First-principles data

the reaction COH* → CO* + H* on Si-terminated Mo3Si(110) / harmonic transition-state theory on RPBE//rev-vdW-DF2 / log10 of the forward rate constant in s⁻¹ (200 °C) 9.6 / log10 of the forward rate constant in s⁻¹ (300 °C) 10.1 / log10 of the forward rate constant in s⁻¹ (400 °C) 10.5 / log10 of the backward rate constant in s⁻¹ (300 °C, per site at unit coverages) -0.4
the reaction (CH3)3CNH2* → (CH3)3CNH* + H* on Mo(110) / harmonic transition-state theory on rev-vdW-DF2 (remark: this method missed its lab check on barriers) / log10 of the forward rate constant in s⁻¹ (200 °C) 7.3 / log10 of the forward rate constant in s⁻¹ (300 °C) 8.3 / log10 of the forward rate constant in s⁻¹ (400 °C) 8.9 / log10 of the backward rate constant in s⁻¹ (300 °C, per site at unit coverages) -0.1 / log10 of the reaction probability per collision from the gas (300 °C) 0.0
SiCl2F* → SiClF* + Cl* on the Ni/Si-terminated NiSi(010) surface (lattice parameters b < a < c) / harmonic transition-state theory on RPBE//rev-vdW-DF2 / log10 of the forward rate constant in s⁻¹ (200 °C) 9.2 / log10 of the forward rate constant in s⁻¹ (300 °C) 9.7 / log10 of the forward rate constant in s⁻¹ (400 °C) 10.0 / log10 of the backward rate constant in s⁻¹ (300 °C, per site at unit coverages) 4.6
reaction Ru(EtCp)(dmpd)* → Ru(EtCp)* + dmpd* on Ru(0001) precovered with 0.6 dmpd per nm², 1.59 nm² cell, dmpd: 2,4-dimethylpentadienyl / harmonic transition-state theory on optB88-vdW//rev-vdW-DF2 (remark: the same calculation in rev-vdW-DF2 missed its lab check on clean surfaces' barriers; the path may rise further; only an estimate, as no saddle converged; may be too fast, as any rise to the separated fragments isn't counted; further bonds break past the saddle) / log10 of the forward rate constant in s⁻¹ (200 °C) 2.4 / log10 of the forward rate constant in s⁻¹ (300 °C) 4.0 / log10 of the forward rate constant in s⁻¹ (400 °C) 5.2
reaction Rh(C2H4)2(Cp)* → Rh(C2H4)2* + (Cp)* on Rh(111) precovered with 12.7 H per nm², supercell area of 1.57 nm² / harmonic transition-state theory on optB88-vdW//rev-vdW-DF2 (remark: the same calculation in rev-vdW-DF2 missed its lab check on clean surfaces' barriers; DFT didn't follow the whole path; the saddle is mainly another motion than the bond's breaking; may be too fast, as any rise to the separated fragments isn't counted) / log10 of the forward rate constant in s⁻¹ (200 °C) 7.8 / log10 of the forward rate constant in s⁻¹ (300 °C) 8.6 / log10 of the forward rate constant in s⁻¹ (400 °C) 9.2
the reaction MoO2Br2* + Si* → MoO2Br* + SiBr* on Si-terminated tetragonal MoSi2(112) precovered with 12.1 O per nm², 1.24 nm² cell / harmonic transition-state theory on RPBE//rev-vdW-DF2 (remark: the surface itself rearranges; the layer rearranges into a higher form than its reference, and a lower one may exist; it may split as it lands; the layer has a lower arrangement that the search missed; the barrier may be too high, as the path starts above the reactants' lowest state; the saddle has no imaginary mode on a rigid slab; may include a further rebuilding of the surface) / log10 of the forward rate constant in s⁻¹ (200 °C, per site at unit coverages) -32.7 / log10 of the forward rate constant in s⁻¹ (300 °C, per site at unit coverages) -25.1 / log10 of the forward rate constant in s⁻¹ (400 °C, per site at unit coverages) -19.9
IrF6(a) → IrF5(a) + F(a) on the Ir(111) facet / harmonic transition-state theory on RPBE//rev-vdW-DF2 / log10 of the forward rate constant in s⁻¹ (200 °C) 7.4 / log10 of the forward rate constant in s⁻¹ (300 °C) 8.3 / log10 of the forward rate constant in s⁻¹ (400 °C) 8.9 / log10 of the backward rate constant in s⁻¹ (300 °C, per site at unit coverages) 5.3 / log10 of the reaction probability per collision from the gas (300 °C) 0.0
splitting of surface-bound Mo(NH)Br into surface-bound MoNBr and one hydrogen adatom on the (001) face of beta-Mo2N terminated by molybdenum and nitrogen / harmonic transition-state theory on rev-vdW-DF2 (remark: this method missed its lab check on barriers) / log10 of the forward rate constant in s⁻¹ (200 °C) 3.3 / log10 of the forward rate constant in s⁻¹ (300 °C) 5.0 / log10 of the forward rate constant in s⁻¹ (400 °C) 6.2 / log10 of the backward rate constant in s⁻¹ (300 °C, per site at unit coverages) 3.7
elementary step SiH3F* + * → SiH3* + F* on NiSi2(111) with Si termination / harmonic transition-state theory on rev-vdW-DF2 (remark: this method missed its lab check on barriers) / log10 of the forward rate constant in s⁻¹ (200 °C) 2.5 / log10 of the forward rate constant in s⁻¹ (300 °C) 4.1 / log10 of the forward rate constant in s⁻¹ (400 °C) 5.3 / log10 of the backward rate constant in s⁻¹ (300 °C, per site at unit coverages) -2.7 / log10 of the reaction probability per collision from the gas (300 °C) -8.8
the reaction SiH2CH3* → SiHCH3* + H* on Si-terminated C49-TiSi2(021) (axes a < c < b) / harmonic transition-state theory on RPBE//rev-vdW-DF2 / log10 of the forward rate constant in s⁻¹ (200 °C) 8.7 / log10 of the forward rate constant in s⁻¹ (300 °C) 9.4 / log10 of the forward rate constant in s⁻¹ (400 °C) 9.9 / log10 of the backward rate constant in s⁻¹ (300 °C, per site at unit coverages) 8.9
N2H4* + F* → NH2NH* + HF* on W(110) / harmonic transition-state theory on RPBE//rev-vdW-DF2 (remark: a lower minimum lies just before the saddle) / log10 of the forward rate constant in s⁻¹ (200 °C, per site at unit coverages) 7.1 / log10 of the forward rate constant in s⁻¹ (300 °C, per site at unit coverages) 8.3 / log10 of the forward rate constant in s⁻¹ (400 °C, per site at unit coverages) 9.1
surface reaction WOCl4_ads + H_ads → WOCl3_ads + HCl_ads on Si-terminated tetragonal WSi2(112) / harmonic transition-state theory on RPBE//rev-vdW-DF2 (remark: the saddle is only one stage's, and another may be higher; a lower path, on which other bonds change too, may exist; the barrier may be far too high, as the path may not begin at the reactant's lowest pose; DFT didn't follow the whole path) / log10 of the forward rate constant in s⁻¹ (200 °C, per site at unit coverages) -7.9 / log10 of the forward rate constant in s⁻¹ (300 °C, per site at unit coverages) -4.2 / log10 of the forward rate constant in s⁻¹ (400 °C, per site at unit coverages) -1.6
reaction AlH(CH3)2* → Al(CH3)2* + H* on Al-terminated θ-CuAl2(001) precovered with 6.8 CH3 per nm², supercell area of 1.46 nm² / harmonic transition-state theory on r²SCAN+rVV10//rev-vdW-DF2 (remark: the same calculation in rev-vdW-DF2 missed its lab check on clean surfaces' barriers; the surface itself rearranges; the layer rearranges into a higher form than its reference, and a lower one may exist; the barrier may be too high, as the path starts above the reactants' lowest state) / log10 of the forward rate constant in s⁻¹ (200 °C) 5.8 / log10 of the forward rate constant in s⁻¹ (300 °C) 7.1 / log10 of the forward rate constant in s⁻¹ (400 °C) 7.9 / log10 of the backward rate constant in s⁻¹ (300 °C, per site at unit coverages) 7.8
dissociation of adsorbed SiFCH3 into adsorbed SiCH3 and an adsorbed F atom on Si-terminated MnP-type RhSi(011) (axes b < a < c) / harmonic transition-state theory on r²SCAN+rVV10//rev-vdW-DF2 (remark: the same calculation in rev-vdW-DF2 missed its lab check on barriers) / log10 of the forward rate constant in s⁻¹ (200 °C) 8.2 / log10 of the forward rate constant in s⁻¹ (300 °C) 8.9 / log10 of the forward rate constant in s⁻¹ (400 °C) 9.5 / log10 of the backward rate constant in s⁻¹ (300 °C, per site at unit coverages) 8.6
scission of surface-bound Al(CH2CHCH2)Cl into surface-bound AlCl and CH2CHCH2 on the Al/Ir termination of IrAl(110) / harmonic transition-state theory on RPBE//rev-vdW-DF2 / log10 of the forward rate constant in s⁻¹ (200 °C) 8.5 / log10 of the forward rate constant in s⁻¹ (300 °C) 9.2 / log10 of the forward rate constant in s⁻¹ (400 °C) 9.7 / log10 of the backward rate constant in s⁻¹ (300 °C, per site at unit coverages) 4.8
TiBr* dissociation to Ti* and Br* on γ-TiAl(110) with Al termination / harmonic transition-state theory on RPBE//rev-vdW-DF2 / log10 of the forward rate constant in s⁻¹ (200 °C) 3.0 / log10 of the forward rate constant in s⁻¹ (300 °C) 4.6 / log10 of the forward rate constant in s⁻¹ (400 °C) 5.7 / log10 of the backward rate constant in s⁻¹ (300 °C, per site at unit coverages) 12.6
surface dissociation step PH2* + * → PH* + H* on Al/Ni-terminated NiAl(110) / harmonic transition-state theory on rev-vdW-DF2 (remark: this method missed its lab check on barriers) / log10 of the forward rate constant in s⁻¹ (200 °C) 11.3 / log10 of the forward rate constant in s⁻¹ (300 °C) 11.6 / log10 of the forward rate constant in s⁻¹ (400 °C) 11.9 / log10 of the backward rate constant in s⁻¹ (300 °C, per site at unit coverages) 6.4
the reaction NO* → N* + O* on Ni-terminated δ-Ni2Si(100) (axes b < a < c) / harmonic transition-state theory on optB88-vdW//rev-vdW-DF2 (remark: the same calculation in rev-vdW-DF2 missed its lab check on barriers) / log10 of the forward rate constant in s⁻¹ (200 °C) 1.5 / log10 of the forward rate constant in s⁻¹ (300 °C) 3.3 / log10 of the forward rate constant in s⁻¹ (400 °C) 4.6 / log10 of the backward rate constant in s⁻¹ (300 °C, per site at unit coverages) -8.5
reaction Zr(CH3)(Cp)* → Zr(CH3)* + (Cp)* on Si-terminated ZrSi2(021) (axes c < a < b) / harmonic transition-state theory on optB88-vdW//rev-vdW-DF2 (remark: the same calculation in rev-vdW-DF2 missed its lab check on barriers) / log10 of the forward rate constant in s⁻¹ (200 °C) -6.8 / log10 of the forward rate constant in s⁻¹ (300 °C) -3.0 / log10 of the forward rate constant in s⁻¹ (400 °C) -0.4 / log10 of the backward rate constant in s⁻¹ (300 °C, per site at unit coverages) 5.4